Computed values

the reaction Ir(MeCp)(chd)* → Ir(MeCp)* + chd* on Ir(111) precovered with 5.6 CO per nm², 1.61 nm² cell, chd: 1,3-cyclohexadiene | r2SCAN+rVV10//rev-vdW-DF2 (remark: the same calculation in rev-vdW-DF2 missed its lab check on clean surfaces' barriers; any barrier to entering the layer is left out; DFT didn't follow the whole path) | transition-state energy relative to the gas-phase reactant -0.58 eV
the reaction (CH3)3CNH2* → (CH3)3CNH* + H* on Mo(110) precovered with 2.3 (EtCp) per nm², 1.75 nm² cell | RPBE//rev-vdW-DF2 (remark: any barrier to entering the layer is left out) | transition-state energy relative to the gas-phase reactant 1.69 eV
reaction Ru(chd)(CO)3* → Ru(CO)3* + chd* on Ru(10-15) precovered with 5.9 O per nm², 1.69 nm² cell, chd: 1,3-cyclohexadiene | optB88-vdW//rev-vdW-DF2 (remark: the same calculation in rev-vdW-DF2 missed its lab check on clean surfaces' barriers; the barrier may be far too high, as the path may not begin at the reactant's lowest pose; the layer rearranges into a higher form than its reference, and a lower one may exist; the search may have missed a lower arrangement of the layer; DFT didn't follow the whole path) | transition-state energy relative to the gas-phase reactant -1.06 eV